Compound, System, Method, Remark, Result
InGaZnO4 in the amorphous phase, "O atom (neighbours Ga at 1.80 Å (which has 4 O), Zn at 1.92 Å (4 O), Zn at 1.98 Å (5 O)), melt-quench model no. 8, without defects, 1 eV smearing, energy calibration from the experimental ZnO peak position", r2SCAN with a full core hole, not checked against measurements; a learned potential made the glass, peak cross-section of the O K-edge absorption (1st of 2 peaks) 0.84 Mb; peak cross-section of the O K-edge absorption (2nd of 2 peaks) 0.57 Mb
Ga2O3 in the amorphous phase, "mean spectrum of 8 random O atoms, melt-quench model no. 4, without defects, 1 eV smearing, energy calibration from the experimental ZnO peak position", r2SCAN with half a core hole, not checked against measurements; a learned potential made the glass, peak cross-section of the O K-edge absorption (1st of 2 peaks) 1.16 Mb; peak cross-section of the O K-edge absorption (2nd of 2 peaks) 0.95 Mb
amorphous In-Ga-Zn oxide (In:Ga:Zn = 1:2:1), "O atom (of a hydroxyl; neighbours Zn at 2.02 Å (which has 5 O), Zn at 2.19 Å (4 O), In at 2.21 Å (5 O); H at 0.978 Å; 0.98 Å from the defect) at interstitial H (charge +1; as a hydroxyl; nearest metals Zn at 2.3 Å, Ga at 2.5 Å, In at 2.7 Å, Zn at 2.8 Å and Ga at 3.0 Å), 1 eV broadening, energy scale calibrated to ZnO's measured peak", r2SCAN with a full core hole, not checked against measurements; a learned potential made the glass; includes a lasting rearrangement of the glass, peak cross-section of the O K-edge absorption (1st of 2 peaks) 1.25 Mb; peak cross-section of the O K-edge absorption (2nd of 2 peaks) 0.47 Mb
amorphous oxide of In and Zn in the atomic ratio 1:3, "O atom (neighbours Zn at 1.84 Å (which has 3 O), Zn at 2.01 Å (4 O), Zn at 2.08 Å (4 O), Zn at 2.35 Å (5 O); 3.54 Å from the defect) at an O vacancy (charge +2; the missing O was bonded to 1 In and 3 Zn; nearest metals In at 2.1 Å, Zn at 2.3 Å, Zn at 2.7 Å, Zn at 3.1 Å and Zn at 3.2 Å), broadening = 1 eV, energy calibrated to expt. ZnO peak", LAK with a full core hole on r2SCAN geometries, not checked against measurements; a learned potential made the glass, peak cross-section of the O K-edge absorption (1st of 4 peaks) 0.97 Mb; peak cross-section of the O K-edge absorption (2nd of 4 peaks) 0.54 Mb; peak cross-section of the O K-edge absorption (3rd of 4 peaks) 0.51 Mb; peak cross-section of the O K-edge absorption (4th of 4 peaks) 0.46 Mb
amorphous phase of In-Ga-Zn-O with 3:1:2 cation stoichiometry, "O atom (neighbours Zn at 1.92 Å (which has 4 O), Zn at 2.08 Å (4 O), In at 2.17 Å (6 O), In at 2.24 Å (5 O); 1.94 Å from the defect) at an O vacancy (charge +2; the missing O was bonded to 2 In and 1 Zn; nearest metals Zn at 2.0 Å, In at 2.3 Å, In at 2.6 Å, Ga at 3.2 Å and Zn at 3.3 Å), broadening = 1 eV, energy calibrated to expt. ZnO peak", r2SCAN with a full core hole, not checked against measurements; a learned potential made the glass, peak cross-section of the O K-edge absorption (1st of 3 peaks) 1.07 Mb; peak cross-section of the O K-edge absorption (2nd of 3 peaks) 0.69 Mb; peak cross-section of the O K-edge absorption (3rd of 3 peaks) 0.39 Mb
amorphous phase of In-Ga-Zn-O with 2:1:1 cation stoichiometry, "O atom (neighbours In at 2.07 Å (which has 5 O), In at 2.15 Å (6 O), In at 2.17 Å (5 O)), melt-quench model no. 2, without defects, 1 eV smearing, energy calibration from the experimental ZnO peak position", r2SCAN with half a core hole, not checked against measurements; a learned potential made the glass, peak cross-section of the O K-edge absorption (1st of 3 peaks) 1.01 Mb; peak cross-section of the O K-edge absorption (2nd of 3 peaks) 1.05 Mb; peak cross-section of the O K-edge absorption (3rd of 3 peaks) 0.46 Mb
amorphous phase of In-Ga-Zn-O with 2:1:2 cation stoichiometry, "O atom (neighbours Zn at 1.90 Å (which has 5 O), Zn at 1.92 Å (4 O), In at 2.06 Å (5 O)), melt-quench model no. 4, without defects, 1 eV smearing, energy calibration from the experimental ZnO peak position", r2SCAN with half a core hole, not checked against measurements; a learned potential made the glass, peak cross-section of the O K-edge absorption (1st of 2 peaks) 1.38 Mb; peak cross-section of the O K-edge absorption (2nd of 2 peaks) 0.50 Mb
amorphous In-Ga-Zn oxide (In:Ga:Zn = 1:3:6), "O atom (neighbours Ga at 1.87 Å (which has 4 O), Zn at 2.07 Å (4 O), Zn at 2.07 Å (4 O), In at 2.24 Å (5 O)), defect-free, quenched sample 3, 1 eV broadening, energy scale calibrated to ZnO's measured peak", r2SCAN with a full core hole, not checked against measurements; a learned potential made the glass, peak cross-section of the O K-edge absorption (1st of 3 peaks) 1.43 Mb; peak cross-section of the O K-edge absorption (2nd of 3 peaks) 0.69 Mb; peak cross-section of the O K-edge absorption (3rd of 3 peaks) 0.56 Mb
amorphous In-Ga-Zn oxide (In:Ga:Zn = 5:1:3), "O atom (neighbours Ga at 1.84 Å (which has 4 O), In at 2.19 Å (6 O), In at 2.28 Å (6 O), Zn at 2.35 Å (5 O); 2.68 Å from the defect) at an O vacancy (charge +2; the missing O was bonded to 2 In and 1 Zn; nearest metals Zn at 2.2 Å, In at 2.3 Å, In at 2.7 Å, Zn at 3.2 Å and In at 3.3 Å), 1 eV broadening, energy scale calibrated to ZnO's measured peak", LAK with a full core hole on r2SCAN geometries, not checked against measurements; a learned potential made the glass, peak cross-section of the O K-edge absorption (1st of 2 peaks) 1.43 Mb; peak cross-section of the O K-edge absorption (2nd of 2 peaks) 0.62 Mb
amorphous In-Ga-Zn oxide (In:Ga:Zn = 1:1:2), "O atom (of a hydroxyl; neighbours Zn at 2.14 Å (which has 5 O), In at 2.18 Å (6 O), In at 2.37 Å (6 O); H at 0.967 Å; 0.97 Å from the defect) at interstitial H (charge +1; as a hydroxyl; nearest metals Zn at 2.5 Å, Zn at 2.6 Å, In at 2.7 Å, In at 2.8 Å and Ga at 2.9 Å), 1 eV broadening, energy scale calibrated to ZnO's measured peak", r2SCAN with a full core hole, not checked against measurements; a learned potential made the glass; includes a lasting rearrangement of the glass, peak cross-section of the O K-edge absorption (1st of 3 peaks) 1.30 Mb; peak cross-section of the O K-edge absorption (2nd of 3 peaks) 0.89 Mb; peak cross-section of the O K-edge absorption (3rd of 3 peaks) 0.46 Mb
amorphous phase of In-Ga-Zn-O with 3:1:1 cation stoichiometry, "O atom (neighbours Ga at 1.99 Å (which has 5 O), In at 2.11 Å (6 O), In at 2.15 Å (6 O), In at 2.24 Å (6 O)), melt-quench model no. 4, without defects, 1 eV smearing, energy calibration from the experimental ZnO peak position", r2SCAN with half a core hole, not checked against measurements; a learned potential made the glass, peak cross-section of the O K-edge absorption (1st of 2 peaks) 1.29 Mb; peak cross-section of the O K-edge absorption (2nd of 2 peaks) 1.09 Mb
amorphous oxide of In and Ga in the atomic ratio 1:1, "O atom (neighbours Ga at 1.83 Å (which has 4 O), Ga at 1.87 Å (4 O), In at 2.09 Å (5 O)), melt-quench model no. 3, without defects, 1 eV smearing, energy calibration from the experimental ZnO peak position", r2SCAN with a full core hole, not checked against measurements; a learned potential made the glass, peak cross-section of the O K-edge absorption (1st of 3 peaks) 1.15 Mb; peak cross-section of the O K-edge absorption (2nd of 3 peaks) 1.36 Mb; peak cross-section of the O K-edge absorption (3rd of 3 peaks) 0.36 Mb
amorphous oxide of In and Ga in the atomic ratio 3:1, "O atom (neighbours Ga at 1.90 Å (which has 4 O), In at 2.11 Å (5 O), In at 2.25 Å (6 O), In at 2.33 Å (6 O)), melt-quench model no. 3, without defects, 1 eV smearing, energy calibration from the experimental ZnO peak position", LAK with a full core hole on r2SCAN geometries, not checked against measurements; a learned potential made the glass, peak cross-section of the O K-edge absorption (the only peak) 1.39 Mb
amorphous phase of In-Ga-Zn-O with 4:1:1 cation stoichiometry, "O atom (neighbours In at 2.06 Å (which has 6 O), In at 2.07 Å (5 O), In at 2.18 Å (6 O)), melt-quench model no. 1, without defects, 1 eV smearing, energy calibration from the experimental ZnO peak position", r2SCAN with half a core hole, not checked against measurements; a learned potential made the glass, peak cross-section of the O K-edge absorption (1st of 3 peaks) 1.16 Mb; peak cross-section of the O K-edge absorption (2nd of 3 peaks) 0.86 Mb; peak cross-section of the O K-edge absorption (3rd of 3 peaks) 0.65 Mb
amorphous phase of In-Ga-Zn-O with 1:1:4 cation stoichiometry, "O atom (neighbours Zn at 2.08 Å (which has 4 O), Zn at 2.12 Å (5 O), In at 2.15 Å (6 O), In at 2.18 Å (6 O)), melt-quench model no. 2, without defects, 1 eV smearing, energy calibration from the experimental ZnO peak position", LAK with a full core hole on r2SCAN geometries, not checked against measurements; a learned potential made the glass, peak cross-section of the O K-edge absorption (1st of 3 peaks) 1.01 Mb; peak cross-section of the O K-edge absorption (2nd of 3 peaks) 0.62 Mb; peak cross-section of the O K-edge absorption (3rd of 3 peaks) 0.66 Mb
amorphous phase of In-Ga-Zn-O with 10:1:1 cation stoichiometry, "mean spectrum of 32 random O atoms, pristine structure, 1 eV smearing, energy scale set by matching the ZnO peak to experiment", r2SCAN with a full core hole, not checked against measurements; a learned potential made the glass, peak cross-section of the O K-edge absorption (1st of 2 peaks) 0.90 Mb; peak cross-section of the O K-edge absorption (2nd of 2 peaks) 0.70 Mb
amorphous phase of In-Ga-Zn-O with 5:1:6 cation stoichiometry, "O atom (neighbours Zn at 1.98 Å (which has 5 O), In at 2.08 Å (5 O), In at 2.18 Å (6 O), Zn at 2.38 Å (5 O)), melt-quench model no. 1, without defects, 1 eV smearing, energy calibration from the experimental ZnO peak position", r2SCAN with half a core hole, not checked against measurements; a learned potential made the glass, peak cross-section of the O K-edge absorption (1st of 3 peaks) 1.02 Mb; peak cross-section of the O K-edge absorption (2nd of 3 peaks) 0.86 Mb; peak cross-section of the O K-edge absorption (3rd of 3 peaks) 0.52 Mb
amorphous In-Ga-Zn oxide (In:Ga:Zn = 4:2:3), "O atom (neighbours Zn at 1.91 Å (which has 4 O), Zn at 2.04 Å (5 O), In at 2.12 Å (6 O)), defect-free, quenched sample 4, rearranged to a lower form, 1 eV broadening, energy scale calibrated to ZnO's measured peak", LAK with a full core hole on r2SCAN geometries, not checked against measurements; a learned potential made the glass, peak cross-section of the O K-edge absorption (1st of 3 peaks) 0.95 Mb; peak cross-section of the O K-edge absorption (2nd of 3 peaks) 0.45 Mb; peak cross-section of the O K-edge absorption (3rd of 3 peaks) 0.43 Mb
amorphous phase of In-Ga-Zn-O with 2:2:1 cation stoichiometry, "O atom (of a hydroxyl; neighbours Ga at 1.86 Å (which has 4 O), Ga at 1.92 Å (6 O); H at 0.996 Å; 1.0 Å from the defect) at interstitial H (charge +1; as a hydroxyl; nearest metals Ga at 2.3 Å, Ga at 2.4 Å, Ga at 2.6 Å, Zn at 2.7 Å and In at 2.7 Å), broadening = 1 eV, energy calibrated to expt. ZnO peak", r2SCAN with half a core hole, not checked against measurements; a learned potential made the glass, peak cross-section of the O K-edge absorption (1st of 2 peaks) 0.98 Mb; peak cross-section of the O K-edge absorption (2nd of 2 peaks) 1.55 Mb
amorphous In-Ga-Zn oxide (In:Ga:Zn = 1:3:2), "O atom (neighbours Ga at 1.82 Å (which has 4 O), Ga at 1.83 Å (4 O), Zn at 2.06 Å (4 O); 3.9 Å from the defect) at an O vacancy (charge 0; the missing O was bonded to 1 In, 1 Ga and 1 Zn; nearest metals Zn at 1.7 Å, In at 2.0 Å, Ga at 2.6 Å, Zn at 3.2 Å and Ga at 3.6 Å), 1 eV broadening, energy scale calibrated to ZnO's measured peak", r2SCAN with half a core hole, not checked against measurements; a learned potential made the glass, peak cross-section of the O K-edge absorption (1st of 3 peaks) 0.88 Mb; peak cross-section of the O K-edge absorption (2nd of 3 peaks) 1.37 Mb; peak cross-section of the O K-edge absorption (3rd of 3 peaks) 0.72 Mb